sulfur monobromide (space group Aea2, no. 41) by r2SCAN+rVV10 → compression modulus 11 GPa
Sc2Rh5B2Sb (space group P4/mbm) by r2SCAN meta-GGA → compression modulus 206 GPa
Sr3Al2N4 (strontium aluminum nitride) (space group C2/c, no. 15) by r2SCAN meta-GGA → compression modulus 101 GPa
Hf-Ir-Ga compound Hf2IrGa (space group P2_1/m, no. 11) by r2SCAN meta-GGA → compression modulus 152 GPa
BaIn2P4O14 (space group C2/c, no. 15) by r2SCAN meta-GGA → compression modulus 57 GPa
Fe-Pd-In compound Fe2Pd8In (space group C2/m, no. 12) by r2SCAN meta-GGA → compression modulus 169 GPa
Cr-Rh-Ga compound CrRh6Ga (space group P4/mmm, no. 123) by r2SCAN meta-GGA → compression modulus 239 GPa
La-Au-Ga compound LaAuGa6 (space group P4/mmm, no. 123) by r2SCAN meta-GGA → compression modulus 83 GPa
YBiCr2O6 (yttrium bismuth chromium oxide) (space group R3, no. 146) by r2SCAN+U → compression modulus 157 GPa
C14H10Cl4Fe2N8 (space group P2_1/c, no. 14) by r2SCAN+rVV10 → compression modulus 21 GPa
β-molybdenum digermanide (space group I4/mmm, no. 139) by r2SCAN meta-GGA → compression modulus 177 GPa
Zr2GaC (zirconium gallium carbide) (space group P6_3/mmc, no. 194) by r2SCAN meta-GGA → compression modulus 137 GPa
Ba-Mg-Zn compound BaMg6Zn2 (space group P4/mmm, no. 123) by r2SCAN meta-GGA → compression modulus 37 GPa
Al4GeS7 (space group Pmn2_1, no. 31) by r2SCAN meta-GGA → compression modulus 26 GPa
Ti3BiN (titanium bismuth nitride) (space group Cmcm, no. 63) by r2SCAN meta-GGA → compression modulus 119 GPa
Ca-Cu-In-Ga compound Ca2Cu3InGa4 (space group P-4m2, no. 115) by r2SCAN meta-GGA → compression modulus 74 GPa